Computed values

Formula & System & Method & Remark & Polymorph energy of the bulk from which the slab was cut, measured from the monoclinic (P21/c) bulk [meV per cation] \\
\hline
a free-standing (101) film of 5 cation layers cut from tetragonal (P42/nmc) ZrO2 & indexed on a 3.6 × 3.6 × 5.2 Å cell, with 4 × (O replaced by 2 F) on each face per 45 Å² cell & one-shot HSE06 on r2SCAN+rVV10 orbitals and geometries & not checked against measurements & 96.6 \\
Pca2_1 Hf$_{0.5}$Zr$_{0.5}$O$_{2}$ (001) slab in vacuum (6 cation layers) & polarization along c, Hf and Zr on alternating planes, (1×2) surface cell of 53 Å² with 3 extra F⁻ on the positive side and 3 F on O sites on the negative side & HSE06 on r2SCAN+rVV10 geometries & not checked against measurements & 67.1 \\
free-standing (110) slab of tetragonal (P42/nmc) HfO$_{2}$ with 6 cation layers & each surface loses 1 O per 26 Å² cell and gains 2 Cl per O lost, hkl referred to a 3.6 × 3.6 × 5.2 Å cell & one-shot HSE06 on r2SCAN+rVV10 orbitals and geometries & not checked against measurements & 155.5 \\